| Crystal | Space group | System | Method | Einstein wavenumber ν̃_E in the stiffest direction with the remaining atoms held fixed [cm-1] | Second-highest vibrational wavenumber from the single-atom partial Hessian (all other atoms frozen) [cm-1] | Single-atom vibrational frequency in the softest direction with all other atoms frozen [cm-1] |
|---|---|---|---|---|---|---|
| β-Ga2O3 | C2/m | Li on Ga's site, charge 0, at a 4-fold site of Ga, Cs symmetry, atom: the defect's Li, with 4 O as neighbours | DFT-r2SCAN | 538 | 473 | 435 |